Task: estimate the SevenNet-l3i5 (machine-learned potential) result for ordered Cd0.8Hg0.2S (space group I-4m2).
Answer: ΔEf -0.54 eV atom⁻¹